Computed values

Crystal & Symmetry & Case & Theory & Smallest eigenvalue of the on-site force-constant matrix of In [eV/Å²] & Intermediate principal on-site spring constant k$_{mid}$ of indium [eV/Å²] & on-site spring constant k$_{max}$ of indium in the direction of greatest stiffness [eV/Å²] \\
\hline
alpha-Al$_{2}$O$_{3}$ & R$\bar{3}$c & In at the Al position, charge state -2, In relaxed off-center & r²SCAN & 8.2 & 18.9 & 18.9 \\
4H-CSi & P6$_{3}$mc & In at the C position, 4H, C(h) site, charge state +2, 3 unpaired electrons & r²SCAN & 17.5 & 17.6 & 17.6 \\